Ge6SiC [P3m1], -0.75% biaxial strain in the (0001) plane / LDA / N(E) within ~0.2 eV of EF 0.092 states/eV per atom
Ta2AuMg [P4/mmm] / PBEsol / N(E) within ~0.2 eV of EF 0.798 states/eV per atom / average Fermi velocity 4.370 10⁵ m/s / shear modulus (VRH average) 41.14 GPa / Hill Young's modulus EH 112.2 GPa / elastic tensor component C11 259.5 GPa / elastic tensor component C12 72.96 GPa
Ti2TaSi3 [P2/m] / HSE12+SOC / N(E) within ~0.2 eV of EF 0.468 states/eV per atom
CrNiIrPt [Pmmm] / HISS / N(E) within ~0.2 eV of EF 0.490 states/eV per atom / near-EF spin polarization 1.43 % / max. atomic spin moment ms 3.435 Bohr magnetons